Simulation summary

With r²SCAN, we obtain for monoclinic LiC2O2 [C2/m, no. 12] a distance to the next valence band of 0.56 eV.

Calculations on orthorhombic Ta2Pt3Se8 [Pbam, no. 55] with r²SCAN yield a field gradient Vzz (Ta) of -15.2 ×10²¹ V/m², a field gradient's asymmetry (Ta) of 0.69, a quadrupole coupling size (Ta) of 1167 MHz and a highest NQR line (Ta) of 238 MHz.

With r²SCAN, we obtain for tetragonal La3ScZn4 [P4/mmm, no. 123] a magnetic moment of 0.1 μB per atom.

Calculations on the 121Sb Mössbauer spectrum of orthorhombic BaCuSb2 [Cmcm, no. 63] with r2SCAN+rVV10 yield a mean isomer shift against InSb of -0.66 mm/s.